Calculated properties

Within HSE, a vacancy–vacancy defect pair (V_O–V_Zr) in ordered Hf0.5Zr0.5O2 (space group Pc) (polar orthorhombic phase, Hf and Zr in alternate (001) planes, charge -3, spin 1/2, on the O site with 1 Hf and 2 Zr at a mean 2.11 Å, about C1 symmetry, nucleus: Zr with 6 O at 2.00 to 2.28 Å, with the most spin) (remark: the isotropic part is numerically unsure by about 3 MHz; the isotropic part lacks core polarization) is found to have a principal ⁹¹Zr hyperfine value (smallest in size) of -62.4 MHz, a principal ⁹¹Zr hyperfine value (middle in size) of -70.1 MHz and a principal ⁹¹Zr hyperfine value (largest in size) of -110 MHz. Within rev-vdW-DF2, the reaction CHNH2* → NH2* + CH* on Mo/N-terminated β-Mo2N(001) is found to have a C-N distance in the transition state (breaking bond) of 1.90 Å, a magnitude of the transition state's imaginary frequency (rigid slab) of 485 cm-1, a net Bader charge on the adsorbate in the transition state of -0.94 e and a zero-point correction to the forward barrier of -0.10 eV. Within GGA-PBEsol, Ti6 cluster on Ti(0001) (most stable horizontal arrangement) (remark: the program warned about an electronic state; the slab's magnetism may be an artefact) is found to have a shortest Ti-Ti distance within the cluster of 2.70 Å, a shortest distance to a surface Ti atom of 2.43 Å, a net Hirshfeld spin moment on the cluster of 0.3 μB and an adhesion energy against the free cluster frozen in this shape (positive if bound) of 19.60 eV. Within r2SCAN+rVV10, the reaction HfBr3* + F* + HBr(g) → HfBr4* + HF(g) at a top Hf atom (originally bonded to 5 F and 1 O) on amorphous HfO2 with 6.7 F per nm² (1.19 nm² cell) (remark: not checked against measurements; a state may be metastable; one patch of a glass that a learned potential made; the surface is metastable, as it has a lower form) is found to have a reaction energy of the ligand's uptake of 0.23 eV.